Task: estimate the HSE06 on r²SCAN geometries result for an In atom (neighbours O at 2.12, 2.16, 2.19 and 2.32 Å; H at 1.82 Å; nearest metal Zn at 3.06 Å; 1.82 Å from the defect) at an O vacancy holding one H (charge +1; as H on metal; the missing O was bonded to 3 In; nearest metals In at 2.1 Å, In at 2.2 Å, In at 2.9 Å, In at 3.5 Å and Zn at 3.6 Å) in amorphous In-Zn oxide (In:Zn = 1:5) (remark: such values missed their lab check, which had only other elements; a learned potential made the glass).
Answer: quadrupole coupling constant C_Q of ¹¹⁵In 301 MHz and quadrupole asymmetry parameter η 0.67

Q: What does PBE0-D3(BJ) on r²SCAN+rVV10 geometries give for the reaction Si-CH3 + H2O → Si-OH + CH4 of one molecule with one Si-CH3 bond in porous OSG (SiCOH) network of composition Si27C18O45H54 with three Si atoms for every two methyl groups (one site picked for a low-lying TS, d(Si–C) = 1.84 Å, attacked Si bound to 3 O + 1 C, leaving C to 3 H + 1 Si, ∠Si–C–X = 110°, 111°, 111°) (remark: not checked against measurements; the glass is a bond-switching model; includes a lasting rearrangement of the glass)?
A: The pre-reaction complex (PRC) formation energy from the free gas molecule and the empty glass host is -0.30 eV.

Task: estimate the r²SCAN+rVV10 result for one NH3 molecule in hydrogenated amorphous silicon carbonitride (SiCN:H) with 21% H (modelled as Si46N32C26H28) (at one cell's bottleneck, in a ring of 11 Si, 5 C and 6 N atoms, centred 1.79 Å from the nearest atom of the undisturbed glass, closest contact H to N 1.85 Å) (remark: not checked against measurements; the glass is a bond-switching model; for the intact gas, which may also react with the glass; counted from a lower form of the glass).
Answer: diffusion barrier (highest point on the lowest-barrier path through the glass, relative to the lowest-energy site) 2.21 eV

Q: What does HSE06 on r²SCAN geometries give for an O atom (bonded to 1 In, 1 Ga and 2 Zn; 3.44 Å from the defect) at interstitial H (charge -1; as H on metal; nearest metals In at 1.8 Å, Zn at 2.7 Å, Zn at 2.7 Å, Ga at 2.9 Å and Ga at 3.3 Å) in low-density non-crystalline InGaZnO4 (mass density 5.24 g/cm³) (remark: such values missed their lab check; a learned potential made the glass; usually not the lowest form at this charge)?
A: The oxygen-17 quadrupolar coupling C_Q is -2.86 MHz.

Q: What does HSE06 give for Hf on Si's site next to interstitial H in alpha-quartz SiO2 in P3221 (net spin 1 μB at charge 0 and 0 μB at charge -1, in a metastable form at charge 0) (remark: one charge is never the lowest (negative U); such energies were too low in their lab check)?
A: The vertical optical emission energy, conduction band to defect, charge 0 before capture is 0.70 eV, the vertical photoionization energy for electron emission from charge state -1 is 5.96 eV, the vertical emission energy for recombination of a valence band hole with the defect in charge state -1 is 1.86 eV and the vertical absorption energy for exciting a valence band electron to the defect at charge 0 is 7.12 eV.

Q: What does HISS + transition-state theory with r²SCAN prefactors give for missing oxygen atom in amorphous In-Ga oxide with an In-to-Ga atomic ratio of 1:5 (remark: a learned potential made the glass; not checked against measurements)?
A: The standard deviation over samples of the activation energy of the defect's diffusivity at charge +2, 100 to 400 °C is 0.30 eV.

Task: estimate the r²SCAN+rVV10 result for an 8-layer WSe2 nanosheet with atomic planes ordered AbA BcB CaC AbA BcB CaC AbA BcB from bottom to top (stacking listed bottom to top, anions in uppercase).
Answer: a (constrained to the monolayer lattice constant a_ML) 3.303 Å, electrostatic potential difference (vacuum above minus vacuum below) -340.4 mV and 2D sheet polarization normal to the plane (positive toward the top) -3.014 pC/m

Q: What does r²SCAN on r²SCAN+rVV10 geometries give for a C atom (in C8H13Pt; bonded to H and 2 C, and to 2 Mo of the surface) of the adsorbed product of the step Pt(MeCp)Me3 → Pt(MeCp)Me2* + Me* on Mo(110) (clean surface) (0.89 nm⁻² coverage) (remark: the product may have lower forms)?
A: The initial-state Bader charge of C (no core hole) is -0.34 e, the Bader charge on C in the core-hole state, including the charge of the hole is -1.16 e and the adsorbate Bader electron gain in the core-hole state (overstates charge transfer) is 0.85.

Q: What does PBE0-D3(BJ)//ωB97X-D3(BJ) give for the gas-phase dissociative ionization e⁻ + C2H2 → C2H + H⁺ + 2 e⁻ (parent molecule: acetylene)?
A: The reaction threshold energy from thermochemistry at 0 K is 19.27 eV.

Q: What does scalar-relativistic PBE0 give for an isolated pair of neutral Y and Lu atoms (lowest electronic state found, relative to the separate atoms) (remark: not checked against measurements)?
A: The interatomic potential at 1.4 Å is 38.87 eV, the interatomic potential at 1.5 Å is 25.71 eV, the interatomic potential at 1.6 Å is 17.01 eV, the interatomic potential at 1.8 Å is 7.275 eV, the interatomic potential at 2 Å is 2.649 eV and the interatomic potential at 2.2 Å is 0.727 eV.

Q: What does CCSD(T)//ωB97X-D3(BJ) give for the gas-phase dissociation SiEtF3 → SiF3 + C2H5 (remark: not checked against measurements)?
A: The 0 K bond dissociation energy is 4.19 eV.

Task: estimate the r²SCAN-D4//PBE0-D3(BJ) result for the gas-phase reaction InMe2(NEt2) → InMe2(NHEt) + C2H4 (remark: not checked against measurements).
Answer: ΔrH(298 K) 78.5 kJ/mol

Task: estimate the ωB97M-V//ωB97X-D3(BJ) result for the gas-phase reaction MoOF4 + SiH3OH → MoO(OSiH3)F3 + HF (second reactant: a molecular model of a lone silanol, in its smallest model; surface modeled: silica) (remark: not checked against measurements).
Answer: reaction enthalpy ΔH_r (298 K) 0.3 kJ/mol, reaction Gibbs free energy (T = 100 °C, p = 1 bar) 2.6 kJ/mol, reaction Gibbs free energy (T = 200 °C, p = 1 bar) 4.1 kJ/mol, reaction Gibbs free energy (T = 300 °C, p = 1 bar) 5.7 kJ/mol and reaction Gibbs free energy (T = 400 °C, p = 1 bar) 7.3 kJ/mol

Q: What does rev-vdW-DF2 give for atomic H adsorbed on Ru(0001) precovered with 1.3 chd per nm² (1.59 nm² cell, chd: 1,3-cyclohexadiene) (remark: this method missed its lab check on clean surfaces; the search may have missed a lower arrangement of the layer; the clean surface's cell may differ in width)?
A: The change in E_ads with respect to the pristine surface (positive = less strongly bound) is 0.02 eV.

Q: What does rev-vdW-DF2 give for one Br atom filling a single Al vacancy 2.2 Å beneath the Al/Ir-terminated (110) facet of IrAl (remark: this method missed its lab check on pure metals)?
A: The formation energy of substitutional Br on the Al site relative to HBr(g) − 1/2 H2(g) and Al(s) is 6.00 eV and the energy change on moving the impurity to this site from an equivalent site 4.4 Å below the surface is -0.90 eV.

Task: estimate the r²SCAN+rVV10 result for one H2O molecule in fluorosilicate glass (SiOF) with 7% F (modelled as Si36F8O68) (at one cell's lowest site, centred 2.63 Å from the nearest atom of the undisturbed glass, closest contact H to O 2.01 Å) (remark: not checked against measurements; the glass is a bond-switching model).
Answer: incorporation energy relative to the isolated gas species (negative if bound) -0.57 eV and vibrational zero-point contribution to the solution energy E_sol 0.08 eV